Simulation summary

| Crystal | Space group | Functional | Result |
|---|---|---|---|
| NaAc2NbO6 | P21/c | DFT (r2SCAN) | average Bader charge of Na 0.86 e; average Bader charge of Ac 2.29 e; average Bader charge of Nb 2.82 e; average Bader charge of O -1.38 e |
| NbS2 (niobium disulphide) | No. 63 | r²SCAN+rVV10 | average Bader charge of Nb 1.73 e; average Bader charge of S -0.87 e |
| Y5Ru4Pd | No. 123 | DFT (r2SCAN) | average Bader charge of Y 1.53 e; average Bader charge of Ru -1.56 e; average Bader charge of Pd -1.39 e |
| Lu2CoGe2 | C2/m | DFT (r2SCAN) | average Bader charge of Lu 1.56 e; average Bader charge of Co -0.78 e; average Bader charge of Ge -1.17 e |
| Ta2V3Mn | R-3m | DFT (r2SCAN) | average Bader charge of Ta 0.39 e; average Bader charge of V 0.16 e; average Bader charge of Mn -1.27 e |
| Ba6AuP2N | No. 14 | r²SCAN+rVV10 | average Bader charge of Ba 1.18 e; average Bader charge of Au -1.46 e; average Bader charge of P -1.89 e; average Bader charge of N -1.84 e |
| Ca8Zn3CoSi8O28 | No. 81 | r²SCAN+U | average Bader charge of Ca 1.66 e; average Bader charge of Zn 1.35 e; average Bader charge of Co 1.38 e; average Bader charge of Si 3.30 e; average Bader charge of O -1.61 e |
| Ca2InGe2 | No. 127 | DFT (r2SCAN) | average Bader charge of Ca 1.35 e; average Bader charge of In -0.32 e; average Bader charge of Ge -1.19 e |
| Y8ZnIn3 | No. 186 | DFT (r2SCAN) | average Bader charge of Y 1.22 e; average Bader charge of Zn -2.46 e; average Bader charge of In -2.45 e |
| MnRhTeO6 | P-31c | r²SCAN+U | average Bader charge of Mn 1.73 e; average Bader charge of Rh 1.58 e; average Bader charge of Te 3.35 e; average Bader charge of O -1.11 e |
| LaScRh2Ga2 | No. 164 | DFT (r2SCAN) | average Bader charge of La 1.51 e; average Bader charge of Sc 1.55 e; average Bader charge of Rh -1.26 e; average Bader charge of Ga -0.27 e |
| LaCoSb2 | I4/mmm | DFT (r2SCAN) | average Bader charge of La 1.52 e; average Bader charge of Co -0.20 e; average Bader charge of Sb -0.66 e |